Computed values

| crystal | symmetry | case | functional | remark | result |
|---|---|---|---|---|---|
| willemite-II Si3N4 | I-43d | - | PBEsol | doubtful | hole effective mass m_h* harmonically averaged over directions 1.312 m0 |
| AlB2As3 | P-6m2, hexagonal | under an applied pressure of 4 GPa | PBE+D3(BJ) | - | electronic density of states near the Fermi level (within about 0.4 eV) 0.261 states/eV per atom |
| CoNiGeSi | Pmm2, orthorhombic | -2% equibiaxial strain in (100) | SevenNet-0 (machine-learned potential) | - | mean atomic volume 12.1 Å³ per atom |
| intermetallic Nb6PtAu | Pm-3, cubic | -2.4% equibiaxial strain in (001) | MACE-MPA-0 (machine-learned potential) | - | E(ε) − E(0) 24.40 meV/atom; average in-plane normal stress (+ tensile, − compressive) -9.846 GPa |
| CdZnSeTe | R3m | -3.6% biaxial strain in the (10-10) plane | optB88-vdW | without LO-TO splitting | highest-frequency Γ mode without LO–TO splitting 213 cm^-1 |
| CSi7 | Amm2, orthorhombic | +2.4% equibiaxial strain in (100) | GFN1-xTB (tight binding) | - | mean atomic volume 19.7 Å³ per atom |
| Pb2Ge2SSe7 | Cm | - | vdW-DF-cx | - | mean atomic volume 24.4 Å³ per atom |
| AuMnP (gold manganese phosphide) | P-62m, hexagonal | lattice parameters set to CuMnP values | PBEsol | - | mean NN distance 2.210 Å; average Au-site bond length (4 nearest neighbors) 2.259 Å |